| formula | case | method | remark | result |
|---|---|---|---|---|
| 4H-silicon carbide | Ag on the Si site (Ag(Si)), 4H polytype, charge 0, spin 3/2, on the hexagonal site of Si, about C3v symmetry, nucleus: Si with 4 C at 1.85 to 1.89 Å, 3.13 Å from the atom with the most spin, mean of 3 alike | DD-PBE0 on HSE06 geometries | - | ∫(ρ↑ − ρ↓) dV over the atom's Voronoi cell 0.013 electrons |
| amorphous InGaZnO_x (In/Ga/Zn molar ratio 1/1/2) | H atom (neighbours Ga at 1.62 Å (which has 3 O), Zn at 1.87 Å (3 O); nearest O at 2.76 and 2.91 Å) at an O vacancy holding one H (charge +1; as H on metal; the missing O was bonded to 2 Ga and 1 Zn; nearest metals Ga at 1.7 Å, Zn at 2.1 Å, Ga at 2.4 Å, Zn at 3.5 Å and Zn at 3.6 Å) | r2SCAN | such values missed their lab check, which had only other elements; a learned potential made the glass | ²H QCC (C_Q) 0.064 MHz; EFG asymmetry parameter η 0.37 |